Computed values

Within DFT (r2SCAN), Sc$_{2}$Pt$_{2}$Ni$_{2}$ZnIn (P$\bar{4}$m2) is found to have a DOS within ~0.4 eV of E$_{F}$ of 0.571 states/eV per atom and a highest phonon frequency at q = 0 for the cell used in the calculation of 281.5 cm-1.

Within OFR2, BaPtGaSn$_{2}$ (Fmm2) is found to have a DOS within ~0.4 eV of E$_{F}$ of 0.361 states/eV per atom.